compound  space group  method  result
LaPd5  P6/mmm  r²SCAN  La phonon band center 77 cm^-1; Pd phonon band center 132 cm^-1
CaMg2Bi2  P-3m1  r2SCAN+rVV10  Ca phonon band center 138 cm^-1; Mg phonon band center 207 cm^-1; Bi phonon band center 75 cm^-1